DFT results

At the r2SCAN on HSE06 geometries level, a substitutional Os impurity at the Hf site (Os_Hf) in monoclinic HfO2 [P21/c] (charge 0, spin 1, about C1 symmetry, nucleus: O with 1 Os at 2.09 Å and 3 Hf at 2.16 to 2.29 Å, 2.09 Å from the atom with the most spin) shows an e²qQ/h for ¹⁷O of -2.84 MHz and a site spin magnetisation (Voronoi-cell integration) of 0.069 electrons.